First-principles data

[r2SCAN meta-GGA] Bi24O33(AsO4)2 in P222, (100) surface (remark: may be polar): surface energy σ = 0.78 J/m²
[r2SCAN+U] monoclinic NaCuO2 in C2/m, monoclinic: shear modulus G = 38 GPa, E = 97 GPa
[HSE06 hybrid DFT] triclinic Li7NbO6 in P1, triclinic (remark: without LO-TO splitting): highest Γ-point phonon frequency = 753 cm^-1
[r2SCAN, from the optical spectrum] Ta2C in Pbcn: Drude plasma energy ħω_p = 2.85 eV